Calculated properties

Crystal & System & Theory & Remark & Desorption energy of the gaseous product [eV] \\
\hline
hydroxylated low-cristobalite SiO$_{2}$(101) with 4.9 non-geminal silanols per nm² & etch step (*O)3Si(OH) + HF(g) + H2O(g) → (*O)2SiF(OH) + *OH + H2O(g) (HF breaking the Si-O back bond, with H2O as the proton's relay), surface area of 1.63 nm² per cell & ωB97M-V//r2SCAN+rVV10 with a CCSD(T) cluster correction & not checked against measurements; a better way to the gas may need less & 0.45 \\